- CoNi2Si6 (Immm, orthorhombic), aluminum at the silicon position (AlSi) (next to 2 Co and 2 Ni), substitution level 1/24: MACE-MPA-0 (machine-learned potential) substitution energy -0.37 eV
- Cu2TlInSe4 (I-4, tetragonal), zinc at the copper position (ZnCu) (site 2 of 2), substitution level 1/8: PET-OMat-S (machine-learned potential) substitution energy -0.66 eV
- NbW3S8 (P-6m2, hexagonal), phosphorus at the sulfur position (PS) (site 3 of 4), substitution level 1/24: DFT-LDA (remark: doubtful: it includes the strain energy of another functional's geometry) substitution energy 2.01 eV
- CuCr2Se4 (I4_1/amd, tetragonal), aluminum at the copper position (AlCu), substitution level 1/4: DFT (PBEsol) substitution energy -1.02 eV
- TaMoS4 (P-6m2), Cl substituting for S (next to 3 Mo), 1 in 16: DFT-LDA (remark: doubtful: it includes the strain energy of another functional's geometry) substitution energy 0.45 eV
- HfZr2TiSi4 (Pm, monoclinic), manganese at the zirconium position (MnZr) (site 1 of 2), substitution level 1/8: MACE-MPA-0 (machine-learned potential) substitution energy 2.06 eV
- A15 Nb3Ge (Pm-3n), As substituting for Ge, 1 in 8: MACE-MPA-0 (machine-learned potential) substitution energy -0.25 eV
- Al4Se3S (P3m1), Cd substituting for Al (site 2 of 4), 1 in 16: r2SCAN+D3(BJ)-ATM (remark: doubtful) substitution energy 1.35 eV
- Hf3Si3N8 (R3, rhombohedral), carbon at the nitrogen position (CN) (next to 2 Si), substitution level 1/16: MACE-MPA-0+D3(BJ) (machine-learned potential) substitution energy 2.60 eV
- ordered Sn0.25Si0.25Ge0.5 (P3m1, trigonal), antimony at the tin position (SbSn), substitution level 1/9: DFT (PBE) (remark: doubtful: it includes the strain energy of another functional's geometry) substitution energy 0.35 eV
- SnGe9Si2 (P3m1), Bi substituting for Sn, 1 in 4: DFT (PBEsol) substitution energy 0.79 eV
- YSc2InN4 (I-4m2, tetragonal), sulfur at the nitrogen position (SN) (next to 1 In, 3 Sc and 2 Y), substitution level 1/16: DFT (PBE) substitution energy 1.02 eV
- RuVCN (P3m1, trigonal), tungsten at the vanadium position (W_V) (next to 6 N), substitution level 1/8: rSCAN (remark: doubtful: it includes the strain energy of another functional's geometry) substitution energy 1.42 eV
- lanthanum oxide (P6/mmm, hexagonal), nitrogen at the oxygen position (NO), (0001)-oriented, in-plane biaxial strain of +2%, 1 of 18 sites doped: DFT (PBEsol) substitution energy 5.40 eV
- ReMoO6 (P4mm, tetragonal), vanadium at the molybdenum position, substitution level 1/4: DFT (PBEsol) (remark: doubtful) substitution energy -0.03 eV
- ordered Hf0.5Zr0.5O2 (Pc, monoclinic), fluorine at the oxygen position (FO) (site 4 of 4), substitution level 1/16: DFT (PBEsol) substitution energy 1.30 eV